formula, space group, functional, remark, "energy of mixing ΔE_mix (reference states: Cd₃CoS₄ and Cd₃CoSe₄, both in space group Amm2) [meV/atom]"
Cd₃CoSeS₃, Amm2, optB88-vdW, doubtful: it includes the strain energy of another functional's geometry, 13.90